Simulation summary

r2SCAN meta-GGA predicts that TmPdAl (Pnma) (remark: metallic, and in good metals electrons carry most of the heat) has a bulk over shear modulus of 2.95, a longitudinal sound speed of 4.27 km/s, a transverse sound speed of 2.06 km/s, a mean sound speed of 2.32 km/s, a Debye temperature of 258 K and a minimum lattice thermal conductivity of 0.65 W/(m K).
r2SCAN meta-GGA predicts that Sr2Ir3PdSn4 (P-4m2, #115) (remark: metallic, and in good metals electrons carry most of the heat) has a bulk over shear modulus of 6.60, a longitudinal sound speed of 3.62 km/s, a transverse sound speed of 1.29 km/s, a mean sound speed of 1.46 km/s, a Debye temperature of 154 K and a minimum lattice thermal conductivity of 0.43 W/(m K).
r2SCAN meta-GGA gives TbNbO4 (C2/c, #15) a bulk over shear modulus of 2.41, a longitudinal sound speed of 5.80 km/s, a transverse sound speed of 3.00 km/s, a mean sound speed of 3.36 km/s, a Debye temperature of 431 K and a minimum lattice thermal conductivity of 1.2 W/(m K).
r2SCAN meta-GGA gives ZnHfF6 (R-3, #148) a bulk over shear modulus of 0.57, a longitudinal sound speed of 2.96 km/s, a transverse sound speed of 2.14 km/s, a mean sound speed of 2.32 km/s, a Debye temperature of 283 K and a minimum lattice thermal conductivity of 0.68 W/(m K).
r2SCAN meta-GGA gives MnCoB (Pnma, #62) (remark: metallic, and in good metals electrons carry most of the heat) a bulk over shear modulus of 1.55, a longitudinal sound speed of 7.19 km/s, a transverse sound speed of 4.23 km/s, a mean sound speed of 4.69 km/s, a Debye temperature of 658 K and a minimum lattice thermal conductivity of 1.9 W/(m K).
r2SCAN meta-GGA gives AuRhTeO6 (P-31c, #163) a bulk over shear modulus of 4.10, a longitudinal sound speed of 4.81 km/s, a transverse sound speed of 2.06 km/s, a mean sound speed of 2.33 km/s, a Debye temperature of 304 K and a minimum lattice thermal conductivity of 0.95 W/(m K).
r²SCAN+U predicts that K2MnCl6 (Fm-3m, #225) has a bulk over shear modulus of 1.83, a longitudinal sound speed of 3.45 km/s, a transverse sound speed of 1.94 km/s, a mean sound speed of 2.16 km/s, a Debye temperature of 219 K and a minimum lattice thermal conductivity of 0.47 W/(m K).
r2SCAN meta-GGA predicts that CaScSn6 (P4/mmm) (remark: metallic, and in good metals electrons carry most of the heat) has a bulk over shear modulus of 2.63, a longitudinal sound speed of 3.62 km/s, a transverse sound speed of 1.82 km/s, a mean sound speed of 2.04 km/s, a Debye temperature of 206 K and a minimum lattice thermal conductivity of 0.47 W/(m K).
r2SCAN meta-GGA gives Ca2Cu4SnAs3 (P-4m2, #115) (remark: metallic, and in good metals electrons carry most of the heat) a bulk over shear modulus of 2.56, a longitudinal sound speed of 4.55 km/s, a transverse sound speed of 2.30 km/s, a mean sound speed of 2.58 km/s, a Debye temperature of 292 K and a minimum lattice thermal conductivity of 0.73 W/(m K).
r2SCAN meta-GGA predicts that LuFeH5 (Cmcm, #63) has a bulk over shear modulus of 1.63, a longitudinal sound speed of 4.75 km/s, a transverse sound speed of 2.76 km/s, a mean sound speed of 3.06 km/s, a Debye temperature of 469 K and a minimum lattice thermal conductivity of 1.5 W/(m K).
r2SCAN meta-GGA predicts that Zr3Pd2CuZn3 (P-62m, #189) (remark: metallic, and in good metals electrons carry most of the heat) has a bulk over shear modulus of 2.93, a longitudinal sound speed of 4.93 km/s, a transverse sound speed of 2.39 km/s, a mean sound speed of 2.69 km/s, a Debye temperature of 312 K and a minimum lattice thermal conductivity of 0.82 W/(m K).
r2SCAN meta-GGA gives Ga2Ge2O7 (P21/c, #14) a bulk over shear modulus of 2.09, a longitudinal sound speed of 6.20 km/s, a transverse sound speed of 3.35 km/s, a mean sound speed of 3.74 km/s, a Debye temperature of 487 K and a minimum lattice thermal conductivity of 1.4 W/(m K).